We ran PET-MAD (a learned potential) on a Σ13(510) grain boundary in Cu with S in hole 3 and found that its segregation energy normalised per defect is -1.06 eV, its grain boundary energy (GBE) is 0.41 J m-2 and its grain boundary excess volume is 0.742 angstrom.
When chemisorbed oxygen on two monolayers of Pt on Zn(0001) at +4% strain is calculated with the mean of r²SCAN and BEEF-vdW, the energy of adsorption of oxygen at 1/4 ML surface coverage is -0.89 eV, the E_ads(O) from 1/4 to 1/2 ML is 0.0211 eV, the adsorption energy E_ads of the O added between 1/2 and 1 ML is 1.14 eV, the work function change at 1/4 ML is 0.02 eV, the perpendicular O vibrational frequency at 1/4 ML is 486 1/cm and the energy change on swapping the surface and subsurface layers under oxygen is 0.00 eV/atom.
We ran r²SCAN (VASP, relaxed) on the Si0.5Ge0.5/amorphous Ti0.33(Si,Ge)0.67 interface (sample 2) with Ga in place of Si at site 1 of layer 2 (neighboring atoms: 2 Ge and 2 Si) and found that its E_seg (bulk → site) is 0.019 eV, its n-SBH change is 0.305 eV and its dopant-induced volume change ΔV is 0.338 Å³.
We ran BEEF-vdW (VASP) on oxygen on Cu(111) and found that its energy of adsorption of oxygen at 1/4 ML surface coverage is -1.40 eV, its E_ads(O) from 1/4 to 1/2 ML is -0.0686 eV, its adsorption energy E_ads of the O added between 1/2 and 1 ML is 1.26 eV, its work function change at 1/4 ML is 1.1 eV and its perpendicular O vibrational frequency at 1/4 ML is 443 1/cm.
We ran PET-MAD (a learned potential) on O2 on a Re monolayer on Ir(111) under -3% strain with 3/4 ML of preadsorbed O and found that its activation energy for O2 dissociation is 0.00 eV and its dissociative adsorption energy of O2 is -6.95 eV.
When a Σ11(113) grain boundary in Cu with B in hole 1 is calculated with PET-MAD (a learned potential), the segregation energy normalised per defect is -0.84 eV, the grain boundary energy (GBE) is -0.926 J m-2 and the grain boundary excess volume is 0.447 angstrom.
We ran PET-MAD (a learned potential) on a Σ11(332) grain boundary in molybdenum with sulfur replacing the host atoms at the most spacious and most crowded sites and found that its segregation energy normalised per defect is -1.56 eV and its grain boundary excess volume is 1.40 angstrom.
When a Σ27(552) grain boundary in Mo with C in hole 1 is calculated with PET-MAD (a learned potential), the segregation energy normalised per defect is -1.46 eV, the grain boundary energy (GBE) is 1.33 J m-2 and the grain boundary excess volume is 0.270 angstrom.
We ran r2SCAN on a Σ13(320) boundary in rhodium with sulfur occupying interstice 1 and with silicon and phosphorus replacing the host atoms at the loose and tight sites respectively and found that its segregation energy normalised per defect is -1.17 eV, its grain boundary energy (GBE) is -0.601 J m-2 and its grain boundary excess volume is 1.75 angstrom.
We ran PET-MAD (a learned potential) on an elementary Al diffusion step along Si⁰→Si²⁺→O at the rough interface of SiO2 with (001)-oriented silicon (entry 55, 2.44 Å Si–Si bond, 160° Si–O–Si angle) and found that its E_f (relative to the atom in c-Si) is 1.47 eV and its E_final − E_initial for the jump is 0.092 eV.
When atomic oxygen on the Ag monolayer supported on Au(111) at a strain of +2% is calculated with the mean of r²SCAN and BEEF-vdW, the energy of adsorption of oxygen at 1/4 ML surface coverage is -0.538 eV, the work function change at 1/4 ML is 1.1 eV and the energy change on swapping the surface and subsurface layers under oxygen is 0.001 eV/atom.
When O2 on bare Pd_ML/Ru(0001) is calculated with HSE06 (VASP), the activation energy for O2 dissociation is 1.2 eV, the dissociative adsorption energy of O2 is -0.651 eV and the electron work function prior to the arrival of O2 is 4.86 eV.
When O/Hf(0001) at +2% strain is calculated with BEEF-vdW (Quantum ESPRESSO), the energy of adsorption of oxygen at 1/4 ML surface coverage is -6.05 eV and the work function change at 1/4 ML is -0.13 eV.
When the O2/Ru(0001) system with +2% lattice strain and no preadsorbed species is calculated with PET-MAD (a learned potential), the activation energy for O2 dissociation is 0.00 eV and the dissociative adsorption energy of O2 is -7.47 eV.
When oxygen on a monolayer of Ni on Cu on Ni(111) is calculated with the mean of r²SCAN and BEEF-vdW, the energy of adsorption of oxygen at 1/4 ML surface coverage is -2.59 eV, the E_ads(O) from 1/4 to 1/2 ML is -1.39 eV, the adsorption energy E_ads of the O added between 1/2 and 1 ML is 0.169 eV, the work function change at 1/4 ML is 0.67 eV, the perpendicular O vibrational frequency at 1/4 ML is 513 1/cm and the energy change on swapping the surface and subsurface layers under oxygen is 0.40 eV/atom.
When the amorphous Ti0.50(Si,Ge)0.50 contact to Si0.5Ge0.5 with Si replaced by B at film site 1 (sample 18, neighbouring atoms 1 Ti, 3 Ge and 1 Si) is calculated with r2SCAN, the dopant-induced volume change ΔV is -11.0 Å³, the residual energy E_res after removing the dopant is 0.00059 eV and the unrecovered volume change after removing the dopant (magnitude) is 0.13 Å³.
We ran HSE06 with spin–orbit coupling on wide sample 2 of the a-Ti0.50(Si,Ge)0.50/Si0.5Ge0.5 contact stack with Se in place of Si in the film (site 19, coordination shell of 7 Ti, 1 Ge and 1 Si) and found that its E_seg (bulk → site) is -1.93 eV and its n-SBH change is -0.0104 eV.
We ran r²SCAN (VASP, relaxed, cutoff ev: 450) on the C-on-Si defect in atomic layer 4 (site 1, next to 4 Si atoms) of the Si/amorphous Ti0.50Si0.50 junction, wide sample 5 and found that its E_seg (bulk → site) is -0.293 eV, its n-SBH change is 0.00861 eV and its dopant-induced volume change ΔV is -15.6 Å³.
We ran PET-MAD (a learned potential) on a Σ9(221) grain boundary in Ir with H at interstitial sites 1 and 3 and found that its segregation energy normalised per defect is -0.474 eV and its grain boundary excess volume is 0.454 angstrom.
We ran r²SCAN (VASP, relaxed, spin orbit: False) on In for Si in plane 2 (site 4, with 2 Ti and 4 Si as neighbours) at a contact of amorphous Ti0.50Si0.50 on Si, sample 3 and found that its E_seg (bulk → site) is -1.29 eV, its n-SBH change is 0.135 eV and its dopant-induced volume change ΔV is 9.90 Å³.
When the Ru (11-22) grain boundary with C segregated to interstitial sites 2 and 3 is calculated with r²SCAN (CP2K, on a learned potential's structure), the RA product is 0.597 fΩ m².
When Si hopping along C(for Si²⁺)-O-Si⁴⁺ at a Si(110)/SiO2 interface, model D (across 18: Si-O-Si 140°) is calculated with PET-MAD (a learned potential), the E_f (relative to the atom in c-Si) is 0.885 eV and the E_final − E_initial for the jump is 2.79 eV.
When Al for Si in plane 3 (site 4, with 4 Si as neighbours) at a contact of amorphous Ti0.33Si0.67 on Si, sample 2 is calculated with HSE06 with spin–orbit coupling, the E_seg (bulk → site) is -0.904 eV and the n-SBH change is 0.553 eV.
When C hopping along O-Si⁴⁺-O at a Si(001)/SiO2 interface, model A (around 31: Si-O-Si 161° and 148°) at -4.0% strain is calculated with PET-MAD (a learned potential), the E_final − E_initial for the jump is 0.491 eV and the diffusion barrier is 1.57 eV.